Computed values

SrPbHfTiO6 in I-4 | DFT-r2SCAN (remark: doubtful) | m_e*: 0.88 m0